Within DFT-r2SCAN, MgCuAl<sub>4</sub> (Cmcm, No. 63) is found to have an incompressibility of 85 GPa.
a (10-14)-oriented Ti<sub>5</sub>Mn<sub>2</sub>Pd<sub>3</sub> surface (R-3m, No. 166) was studied in DFT-r2SCAN, where its WF equals 3.65 eV.
Sn<sub>3</sub>NbTe<sub>5</sub> (Cm, No. 8) was studied in r2SCAN+rVV10, where its D<sub>calc</sub> equals 6.48 g/cm³, its decomposition energy (negative if stable) equals 44 meV per atom, its cohesive energy E<sub>c</sub> equals 3.63 eV atom⁻¹ and its electronic density of states at the Fermi level N(E<sub>F</sub>) equals 0.19 per eV per atom.
Within DFT-HSE06, AgBiTeSe (Pnma, No. 62) is found to have a theoretical smallest valence-to-conduction band separation at the same k-point of 1.39 eV.
Cu2SiO4 (I-42m) was studied in DFT-r2SCAN, where its spin polarisation of the current along its most favourable direction equals 0.00 %, its largest altermagnetic splitting between spin-up and spin-down bands equals 0.00 eV, its average altermagnetic (AM) splitting of opposite-spin bands equals 0.000 eV and its energy by which the lowest altermagnetic ordering is favored over its best non-AM competitor equals -18.1 meV per magnetic atom.
Th<sub>2</sub>CoNi<sub>9</sub> (Immm, No. 71) was studied in DFT-r2SCAN, where its incompressibility equals 171 GPa.
Li8Mn3Hf4O15 (Cm) was studied in r2SCAN+U, where its net magnetization equals 0.00 Bohr magnetons per atom.
Within r2SCAN+rVV10, GeSb<sub>2</sub>Se<sub>7</sub> (P-1, No. 2) is found to have a formation enthalpy of -0.20 eV atom⁻¹.